amorphous InGaO_x (In/Ga = 3/1), O atom (bonded to 2 In and 1 Ga at 1.82 to 2.11 Å), defect-free, quenched sample 7 by LAK on r²SCAN geometries (remark: such values missed their lab check; a learned potential made the glass) → quadrupole coupling C_Q of ¹⁷O 5.03 MHz
amorphous In-Ga-Zn oxide (In:Ga:Zn = 3:2:1), O atom (bonded to 2 In and 1 Ga; 2.48 Å from the defect) at interstitial H (charge +1; as a hydroxyl; nearest metals Ga at 2.5 Å, In at 2.6 Å, In at 2.8 Å, In at 3.1 Å and In at 3.3 Å) by HSE06 on r²SCAN geometries (remark: such values missed their lab check; a learned potential made the glass) → quadrupole coupling C_Q of ¹⁷O 5.53 MHz
amorphous InGaO_x (In/Ga = 1/1), O atom (bonded to 3 Ga at 1.88 to 1.97 Å), defect-free, quenched sample 8 by LAK on r²SCAN geometries (remark: such values missed their lab check; a learned potential made the glass) → quadrupole coupling C_Q of ¹⁷O 5.05 MHz
amorphous GaZnO_x (Ga/Zn = 1/2), O atom (bonded to 1 Ga and 3 Zn at 1.91 to 2.09 Å), defect-free, quenched sample 3 by LAK on r²SCAN geometries (remark: such values missed their lab check; a learned potential made the glass) → quadrupole coupling C_Q of ¹⁷O -3.74 MHz
amorphous GaZnO_x (Ga/Zn = 2/1), O atom (bonded to 3 Ga; 2.94 Å from the defect) at an O vacancy holding two H (charge +2; as one H on metal and a hydroxyl; the missing O was bonded to 2 Ga and 2 Zn; nearest metals Ga at 1.9 Å, Zn at 1.9 Å, Ga at 2.4 Å, Zn at 2.5 Å and Zn at 3.3 Å) by DFT-r2SCAN (remark: such values missed their lab check; a learned potential made the glass) → quadrupole coupling C_Q of ¹⁷O 6.03 MHz, field-gradient asymmetry η 0.36
amorphous InGaO_x (In/Ga = 1/2), O atom (bonded to 3 Ga; 3.98 Å from the defect) at interstitial H (charge -1; as a hydroxyl; nearest metals Ga at 2.5 Å, Ga at 2.5 Å, Ga at 2.5 Å, Ga at 2.6 Å and In at 2.8 Å) by HSE06 on r²SCAN geometries (remark: such values missed their lab check; a learned potential made the glass; metals trap two of the electrons, and in HSE06 such forms are almost never as stable as charge +1; includes a lasting rearrangement of the glass) → quadrupole coupling C_Q of ¹⁷O 4.93 MHz
amorphous InZnO_x (In/Zn = 2/1), O atom (bonded to 2 In and 2 Zn at 2.04 to 2.11 Å), defect-free, quenched sample 4 by LAK on r²SCAN geometries (remark: such values missed their lab check; a learned potential made the glass) → quadrupole coupling C_Q of ¹⁷O 1.96 MHz
a-InGaZnO (In:Ga:Zn = 2:3:1), O atom (bonded to 3 Ga at 1.86 to 1.89 Å), defect-free, quenched sample 3 by LAK on r²SCAN geometries (remark: such values missed their lab check; a learned potential made the glass) → quadrupole coupling C_Q of ¹⁷O 4.86 MHz
amorphous In-Ga-Zn oxide (In:Ga:Zn = 1:1:4), O atom (bonded to 1 In and 3 Zn at 1.92 to 2.27 Å), defect-free, quenched sample 5 by LAK on r²SCAN geometries (remark: such values missed their lab check; a learned potential made the glass) → quadrupole coupling C_Q of ¹⁷O -2.48 MHz
amorphous InGaO_x (In/Ga = 2/1), O atom (of a hydroxyl; neighbours Ga at 1.98 Å (which has 5 O), In at 2.11 Å (6 O), In at 2.22 Å (6 O); H at 1.004 and 2.26 Å; 1.0 Å from the defect) at two interstitial H from a split H2 (charge 0; as one H on metal and a hydroxyl; the metals nearest to either H are In at 1.7 Å, Ga at 2.5 Å, In at 2.7 Å, In at 2.8 Å and In at 3.0 Å) by DFT-r2SCAN (remark: such values missed their lab check; a learned potential made the glass) → quadrupole coupling C_Q of ¹⁷O -4.68 MHz, field-gradient asymmetry η 0.26
amorphous In-Zn oxide (In:Zn = 1:3), O atom (bonded to 1 In and 2 Zn; to 1 In and 3 Zn without the defect; 2.77 Å from the defect) at interstitial H (charge -1; as H on metal; nearest metals Zn at 1.6 Å, In at 1.9 Å, Zn at 2.7 Å, Zn at 3.0 Å and Zn at 3.1 Å) by LAK on r²SCAN geometries (remark: such values missed their lab check; a learned potential made the glass; usually not the lowest form at this charge) → quadrupole coupling C_Q of ¹⁷O 4.36 MHz
a-InGaZnO (In:Ga:Zn = 1:3:6), O atom (bonded to 2 Ga and 1 Zn at 1.85 to 2.00 Å), defect-free, quenched sample 5 by LAK on r²SCAN geometries (remark: such values missed their lab check; a learned potential made the glass) → quadrupole coupling C_Q of ¹⁷O 4.17 MHz